First-principles data

| Formula | Symmetry | System | Method | Density of states N(E) averaged over approximately E_F ± 0.2 eV [states/eV per atom] |
|---|---|---|---|---|
| InAl4N2As3 | I-4m2, tetragonal | lattice fixed to that of GaAl4N2As3 | HSE06 | 0.072 |
| Ca3La2 | R-3m, rhombohedral | at 6 gigapascals | HSE06 | 0.868 |